An O atom (neighbours Ga at 1.87 Å (which has 4 O), In at 2.17 Å (5 O), In at 2.21 Å (6 O); 2.96 Å from the defect) at an O vacancy (charge 0; the missing O was bonded to 1 In, 1 Ga and 2 Zn; nearest metals Ga at 1.7 Å, Zn at 1.8 Å, Zn at 1.9 Å, In at 2.6 Å and Ga at 3.3 Å) in amorphous In-Ga-Zn oxide (In:Ga:Zn = 3:1:2) (1 eV broadening, energy scale calibrated to ZnO's measured peak) was studied in r²SCAN with a full core hole (remark: such values missed their lab check; a learned potential made the glass), where its oxygen K-edge photoabsorption onset (defined by σ reaching 0.25 Mb) equals 531.53 eV, its O K-edge absorption centroid position in the 528–548 eV window equals 538.28 eV, its oxygen K-edge absorption peak energy (1st of 2 peaks) equals 534.2 eV and its absorption peak position E_peak at the O K edge (peak 2 of 2) equals 537.5 eV.

Within transition-state theory on rev-vdW-DF2//r²SCAN+rVV10, the reaction [C6H5S]* + Ru(tmm)(CO)3 → [C6H5S]Ru(tmm)(CO)2* + CO (Ru(tmm)(CO)3 = tricarbonyl(trimethylenemethane)ruthenium) at a full inhibitor layer of benzenethiol (bound by PhSH + NH2* → C6H5S* + NH3; 3.4 per nm²), less one molecule per cell, on amorphous Si3N4 with 4.3 NH2 and 4.3 NH per nm² (1.16 nm² cell, gas at 10 Pa) (remark: not checked against measurements; its edge-sharing tetrahedra may be unusually reactive; no saddle was found; one patch of a glass that a learned potential made; the products lie above the transition state; the slab has a lower form; with estimated vibrations) is found to have a log10 of the site-normalized net reaction rate in s⁻¹ at 150 °C, with competing channels neglected of -20.4, a log10 of the site-normalized net reaction rate in s⁻¹ at 250 °C, with competing channels neglected of -16.4 and a log10 of the site-normalized net reaction rate in s⁻¹ at 350 °C, with competing channels neglected of -13.6.

Os on Si's site in 4H-SiC in P63mc (on the quasi-cubic site of Si, net spin 1 μB at charge +1 and 0 μB at charge 0, in a metastable form at charge 0) was studied in HSE (remark: such values missed their lab check), where its Franck–Condon energy E_FC in final charge state +1, from the ground-state geometry of initial charge state 0 equals 0.24 eV, its S (q = +1, from the q = 0 geometry) equals 3.1, its effective vibrational quantum ħΩ at charge +1 along the generalized coordinate Q between charge states +1 and 0 equals 66 meV, its Franck–Condon energy E_FC in final charge state 0, from the ground-state geometry of initial charge state +1 equals 0.24 eV, its S (q = 0, from the q = +1 geometry) equals 3.1 and its effective vibrational quantum ħΩ at charge 0 along the generalized coordinate Q between charge states +1 and 0 equals 66 meV.

Within ωB97X-D3(BJ), the transition state of the gas-phase addition WO2Cl2 + SiH4 → W(SiH3O)(OH)Cl2 (singlet path) is found to have a length of the H-Si bond being cleaved of 1.84 Å, a Mayer bond order (MBO) of the H–Si bond being broken of 0.42, an interatomic distance R(H-O) of the incipient bond of 1.20 Å, a Mayer bond order (MBO) of the H–O bond being formed of 0.51, an interatomic distance R(Si-O) of the incipient bond of 1.94 Å and a Mayer bond order (MBO) of the Si–O bond being formed of 0.64.

Within ωB97M-V//ωB97X-D3(BJ), the gas-phase dissociation HfCpBr2⁺ → HfCpBr + Br⁺ (remark: not checked against measurements; a ground state's spin is unsure; spin-contaminated) is found to have an energy of dissociation at 0 K of 9.46 eV.

Within rev-vdW-DF2//r²SCAN+rVV10, the reaction O-[C3H9Si]* + Hf(NMe2)4 → O-Hf(NMe2)3* + [C3H9Si]NMe2 (Hf(NMe2)4 = tetrakis(dimethylamido)hafnium) at a full inhibitor layer of (dimethylamino)trimethylsilane (bound by SiMe3(NMe2) + H* → SiC3H9* + C2H7N; 3.0 per nm²), less one molecule per cell, on hydroxylated monoclinic ZrO2(-111) with 4.5 bridging OH nm⁻² (A = 1.33 nm² per cell) (remark: not checked against measurements; the separated products may be too high) is found to have an E(separated products) − E(separated reactants) of -0.41 eV.

Within r²SCAN + Boltzmann transport with a constant mean free path, Chevrel-phase TlMo6S8 (structure optimized with r2SCAN) (remark: this method missed its lab check) is found to have an apparent carrier concentration from the magnitude of the mean Hall coefficient at 295 K of 1.06 ×10²² cm⁻³ and a Hall mobility per nm of mean free path at 295 K of 1.48 cm²/(V s).

Within r²SCAN+rVV10, NH2 on am-Al2O3 with a surface OH concentration of 7.2×10¹⁴ cm⁻² (0.90 intact molecules per nm²) (remark: one small patch, and a learned potential made the glass; the surface is metastable, as it has a lower form) is found to have a shortest interfacial N-Al bond, adsorbate N to substrate Al of 2.00 Å and a largest change in nitrogen-hydrogen bond length on adsorption of -0.007 Å.

a free-standing (111) film of 6 cation layers cut from polar orthorhombic (Pca21) Hf0.5Zr0.5O2 (polar axis c, Hf and Zr in alternate planes, bare) was studied in LDA on r²SCAN+rVV10 geometries (remark: not checked against measurements; includes the effect of the field from its faces' net charge), where its slab energy in excess of the bulk crystal divided by the total area of both surfaces equals 1.620 J/m² and its ΔE vs. bulk monoclinic (P21/c) equals 425.8 meV per cation.

the aqueous conversion of [FeF2(H2O)4]⁺ (octahedral, sextet) to [FeF2(H2O)5]⁺ (pentagonal bipyramidal, sextet) (balancing H2O in the liquid state) was studied in r²SCAN-D4/SMD//B3LYP-D4 with no outer waters (remark: not checked against measurements), where its standard Gibbs free energy change at 25 °C equals 41.8 kJ mol⁻¹.

Within rev-vdW-DF2, HCl adsorbed on Rh(111) with an Cl precoverage of 4.0 nm⁻² (in-plane cell area 1.01 nm²) (remark: an adsorbed state may be short-lived) is found to have a q_ads (Bader) of 0.06 e, a work function change upon adsorption, ΔΦ of -0.21 eV and a maximum harmonic vibrational wavenumber of the adsorbate of 2636 cm^-1.

Within GGA-PBEsol, the band of the antisymmetric C-H stretch of CH3 bonded to N (the higher in wavenumber of 2 such; 3 modes per cell) at the reacting site after the step N-H* + Hf(NMe2)4 → N-Hf(NMe2)3* + HNMe2 on (10-10) face of AlN whose topmost Al atoms each carry one NH2 and whose topmost N atoms each carry one H (in-plane cell area of 0.9 nm²) (remark: not checked against measurements; the product may have lower forms; rough, from few k-points) is found to have an infrared intensity per cell, sum of the two in-plane polarizations of 42 km/mol.

atomic Ir adsorbed on Al/Ir-terminated IrAl(110) was studied in r²SCAN+rVV10//rev-vdW-DF2 (remark: the same calculation in rev-vdW-DF2 missed its lab check), where its formation energy relative to Ir(s) equals 1.82 eV.

Within r²SCAN+rVV10 on rescaled rev-vdW-DF2 geometries, the Ga_Al defect 4.2 Å beneath the Al/Ru-terminated (110) surface of RuAl (remark: the same calculation in rev-vdW-DF2 missed its lab check on pure metals; the slab may have a lower magnetic state) is found to have a formation energy of substitutional Ga at the Al site relative to GaH3(g) − 3/2 H2(g) and Al(s) of -0.86 eV.

thermal ALD of CuAl2 on Al-terminated θ-CuAl2(001) from [Cu(Me-amd)]2, then Al(CH3CH(CH2)CH3)3 (doses: 10 Pa for 2 s then 100 Pa for 10 s, with 5 s purges, Me-amd: N,N'-dimethylacetamidinate) was studied in a mean-field microkinetic model on rev-vdW-DF2 (worse than guessing on published processes) (remark: this model missed its lab check; growth from the precursor alone may be false; the precursor already loosens a ligand as it lands; the model has no sink for the precursor's carbon, so any that stays limits growth; saturation is unsure, as dense layers rebuild the surface; no growth of CuAl2, with solid C favoured; that may be false, as this functional puts deposition too far uphill; the co-reactant alone keeps depositing its own metal; not yet steady), where its net Al atom uptake per ALD cycle at 200 °C equals 0.00 atoms/nm² and its net Cu atom uptake per ALD cycle at 200 °C equals 0.0084 atoms/nm².

Within harmonic transition-state theory on rev-vdW-DF2, CH3C(CH)(O)O* dissociation into CH3C(O)O* and CH* on Ru(10-11) (remark: this method missed its lab check on barriers) is found to have a log10 of the forward rate constant in s⁻¹ at 200 °C of 11.0, a log10 of the forward rate constant in s⁻¹ at 300 °C of 11.4, a log10 of the forward rate constant in s⁻¹ at 400 °C of 11.7 and a log₁₀(k_−1/s⁻¹), reverse step, per site with θ = 1 for each reacting adsorbate, T = 300 °C of -3.3.

Within rev-vdW-DF2, O on an inner site of N in free-standing monolayer MoSi2N4 (remark: depends on the cell's size; not checked against measurements) is found to have a formation energy when neutral (from O2 gas and N2 gas) of -0.57 eV.

an isolated neutral Al–P atom pair (lowest electronic state located, positive if the negative end points away from P) was studied in scalar-relativistic r²SCAN, where its dipole moment μ at an interatomic distance of 0.125 Å equals 1.30 D, its dipole moment μ at an interatomic distance of 0.15 Å equals 1.33 D, its dipole moment μ at an interatomic distance of 0.2 Å equals 1.43 D, its dipole moment μ at an interatomic distance of 0.25 Å equals 1.47 D, its dipole moment μ at an interatomic distance of 0.3 Å equals 1.22 D and its dipole moment μ at an interatomic distance of 0.35 Å equals -0.40 D.

Within LAK on r²SCAN geometries, a Ga atom (bonded to 4 O; 3.10 Å from the defect) at an O vacancy (charge 0; the missing O was bonded to 2 In and 1 Ga; nearest metals In at 1.7 Å, In at 1.7 Å, Ga at 2.6 Å, Ga at 3.1 Å and Ga at 3.3 Å) in amorphous InGaO_x (In/Ga = 2/1) (remark: such values missed their lab check; a learned potential made the glass; it may ionize in a larger cell) is found to have a ⁷¹Ga quadrupolar coupling constant C_Q of 18.0 MHz.

Within B3LYP-D4/C-PCM, the transition state in the aqueous cleavage of the Ge-H bond of GeH(GeH3)2-H (a cluster model of germanium) by water (2 further explicit waters, in pure water, direct path with no adduct; at this point: Ge-O forms, Ge-H breaks and H transfer) is found to have a r(Ge–H_leaving) of 1.633 Å, an imaginary-mode frequency ν_i (magnitude) of 91 cm^-1, a germanium–oxygen separation along the forming bond of 2.493 Å and an angle between the incoming and leaving groups at the reaction center of 176 degrees.

The band of the N-H stretch of NH2 bonded to Hf and Si (the higher in wavenumber of 2 such; one mode per cell) at the reacting site after the step N-H* + HfCl4 → N-HfCl3* + HCl on α-cristobalite SiO2(101) with a surface NH2 density of 4.9 nm⁻² (in-plane cell area of 1.6 nm²) was studied in HSE06-D3(BJ) (remark: such values missed their lab check in r2SCAN+rVV10; one of several forms of this termination; the product may have lower forms), where its vibrational frequency in the harmonic approximation equals 3561 cm^-1.

Within ωB97X-D3(BJ), gaseous Pd(OAc)2⁻ (doublet, anion of: bis(acetato)palladium) is found to have a zero point energy (ZPE) of 2.751 eV.

Within rev-vdW-DF2, PH2 adsorbed on Si-terminated PtSi(011) (axes b < a < c) (remark: this method missed its lab check) is found to have a formation energy relative to PH3(g) and H2(g) of -1.02 eV.

the decomposition of chemisorbed or physisorbed SiH3N(CH3)2 to surface-bound SiH2N(CH3)2 and H on Ni/Si-terminated NiSi(111) was studied in optB88-vdW//rev-vdW-DF2 (remark: not checked against measurements), where its energy change of the surface reaction, each species adsorbed on its own equals -1.07 eV.